Calculated properties

ωB97M-V/SMD//B3LYP-D4 run on the first transition state in the aqueous cleavage of the In-P bond of In(OH)2(H2O)-PH2 (a cluster model of InP) by HF, 2 further explicit waters, etchant at 1 mol/L, a path on which the metal first binds the new group; at this point: H transfer finished: In-P Wiberg bond order (bond to the leaving group) = 0.69, IAO net charge q(In) of the central atom = 1.45 e, charge of the departing P atom in the intrinsic atomic orbital basis = 0.01 e